Simulation summary

Formula	Symmetry	System	Theory	Remark	Result
isolated neutral O–Pd diatomic system	-	collision: head-on, energy: CM frame, electronic state: lowest found	scalar-relativistic MP2	not checked against measurements	distance of closest approach at 1 eV 1.409 Å; distance of closest approach at 3 eV 1.351 Å; distance of closest approach at 10 eV 1.231 Å; distance of closest approach at 30 eV 1.064 Å; distance of closest approach at 100 eV 0.842 Å; distance of closest approach at 300 eV 0.647 Å
reaction of adsorbed N,N'-dimethylacetamidinate with adsorbed CH₃CH₂OH to give adsorbed N,N'-dimethylacetamidine and adsorbed CH₃CH₂O on Ru(0001)	-	HMe-amd: N,N'-dimethylacetamidine, Me-amd: N,N'-dimethylacetamidinate	optB88-vdW//rev-vdW-DF2	not checked against measurements	ΔE_rxn (species adsorbed separately) -0.35 eV
H2S adsorbed on Cu(100), with half a layer of Cl in fourfold hollows (c(2×2))	-	0.99 intact molecules per nm²	r2SCAN+rVV10	-	distortion energy of the surface on adsorption 0.00 eV; molecular deformation energy on adsorption 0.00 eV; adsorbate-slab interaction energy, excluding deformation energies -0.17 eV; nonlocal dispersion contribution to the adsorption energy -0.11 eV; zero-point vibrational energy difference upon adsorption 0.02 eV; highest adsorbate harmonic frequency 2709 cm^-1
Si	Fd3̄m, #227	ordered alloy formed by replacing 1 out of every 16 Si atoms with Ge, neutral Si₁₅Ge supercell, space group F4̄3m, (111)[112̄] shear, all other stress components relaxed	r2SCAN meta-GGA	-	length of the most stretched Si–Ge bond at 0% shear strain 2.386 Å; length of the most stretched Si–Ge bond at 1.4% shear strain 2.390 Å; length of the most stretched Si–Ge bond at 3.5% shear strain 2.395 Å; length of the most stretched Si–Ge bond at 7% shear strain 2.404 Å; length of the most stretched Si–Ge bond at 10.5% shear strain 2.411 Å; length of the most stretched Si–Ge bond at 14% shear strain 2.418 Å